First-principles data

Task: estimate the PET-OMAD-S (machine-learned potential) result for InSn (space group C2/m) (remark: doubtful).
Answer: cell volume per atom 26.0 A^3/atom